First-principles data

With r2SCAN+U, we obtain for monoclinic PuP$_{4}$O$_{12}$ (C2/m, no. 12) a mean atoms-in-molecules (AIM) charge on Pu of 2.84 e, a mean atoms-in-molecules (AIM) charge on P of 3.90 e and a mean atoms-in-molecules (AIM) charge on O of -1.54 e.

With r²SCAN, we obtain for tetragonal ScPd$_{14}$Te (P4/mmm, no. 123) a mean atoms-in-molecules (AIM) charge on Sc of 1.66 e, a mean atoms-in-molecules (AIM) charge on Pd of -0.15 e and a mean atoms-in-molecules (AIM) charge on Te of 0.44 e.

With r²SCAN, we obtain for V5SiC2 (I4/mcm) a ρλ product along the least favorable axis of 17.4 ×10⁻¹⁶ Ω m².

Calculations on V3O5F (Pm) with HSE yield a maximum magnitude of the atomic-sphere moment μ(V) of 1.49 μ_B.

With r2SCAN+rVV10, we obtain for rhombohedral NaLaSeS (R3m, no. 160) a m*$_{DOS}$ (electrons) of 1.5 m₀, a CB effective density of states at 300 K of 4.8e+19 cm^-3, a CB1–CB2 separation of 1.11 eV, a hole effective mass m$_{h}$* of 1.7 m₀, a valence band DOS mass of 4.9 m₀ and a N$_{V}$ (300 K) of 2.7e+20 cm^-3.

Calculations on η-MgZn$_{2}$ (P6$_{3}$/mmc, no. 194) with r²SCAN yield a ⟨V$_{Bader}$⟩(Mg) of 6.6 Å3 and a ⟨V$_{Bader}$⟩(Zn) of 20.7 Å3.

Calculations on tetragonal Ga$_{2}$BiP (I$\bar{4}$2d, no. 122) with r2SCAN+rVV10 shifted to the HSE06 gap yield a calculated onset energy in excess of the band gap E$_{g}$ of 0.21 eV, an E$_{onset}$ (direct absorption, α = 10/μm) of 1.86 eV, a direct contribution to the absorption coefficient at 589 nm of 31 per μm and an ideal PCE at 0.5 μm absorber thickness (direct transitions only) of 14.7 %.

Calculations on monoclinic Rh$_{8}$Pt$_{2}$Sn (C2/m, no. 12) with r²SCAN yield a calculated energy gap of 0.0 eV.